DFT results

- Al2BP3 [#44]: optB88-vdW average volume per atom 18 Å³ per atom
- Al2PSb [R3m], -1.2% biaxial strain in the (0001) plane: LC-ωPBE calculated energy gap 5.3 eV